Calculated properties

tetragonal Mg-Pt-Ga compound Mg2PtGa8 (space group P4/mmm) by r2SCAN meta-GGA => theoretical band gap 0.00 eV
monoclinic Li6NClF2 (space group C2/m) by HSE06 hybrid DFT => theoretical band gap 3.05 eV
hohmannite (Fe2O(SO4)2·8H2O) (space group P-1) by HSE06 hybrid DFT => theoretical band gap 4.07 eV
tetragonal strontium iron zirconium oxide Sr2FeZrO6 (space group P4/mmm) by HSE06 hybrid DFT => theoretical band gap 0.00 eV
YNiSn2 (space group Immm) by r2SCAN meta-GGA => theoretical band gap 0.00 eV
Y2(CN2)NCl (space group Cmmm) by HSE06 hybrid DFT => theoretical band gap 2.99 eV
tetragonal Fe-Ni-Zn compound Fe2NiZn (space group P4mm) by HSE06 hybrid DFT => theoretical band gap 0.00 eV
tetragonal Ag2ZnSiO4 (space group I-4) by HSE06 hybrid DFT => theoretical band gap 2.10 eV
orthorhombic Cu2GeTeSe2 (space group Imm2) by HSE06 hybrid DFT => theoretical band gap 0.46 eV
orthorhombic rubidium lithium niobium sulfide Rb2LiNbS4 (space group Fddd) by HSE06 hybrid DFT => theoretical band gap 3.13 eV
K3TcH8 (space group I-42m) by HSE06 hybrid DFT => theoretical band gap 3.62 eV
rhombohedral Ca2CuO2I (space group R-3m) by r2SCAN meta-GGA => theoretical band gap 2.87 eV
hexagonal Y-Rh-Cu compound YRhCu (space group P-6m2) by r2SCAN meta-GGA => theoretical band gap 0.00 eV
orthorhombic barium strontium fluoride Ba2SrF6 (space group Immm) by GW (G₀W₀@r2SCAN) => theoretical band gap 10.55 eV
trigonal silver manganese scandium chloride AgMnScCl6 (space group P-31c) by HSE06 hybrid DFT => theoretical band gap 4.10 eV
tetragonal rubidium sodium nickel fluoride Rb2NaNiF6 (space group I4/mmm) by GW (G₀W₀@r2SCAN) => theoretical band gap 3.78 eV